Computed values

Calculations on FeMg3O8Si2 (Pmc21, no. 26) (+2% (001) biaxial strain) with DFT-PBEsol yield an average volume per atom of 10.7 A^3/atom.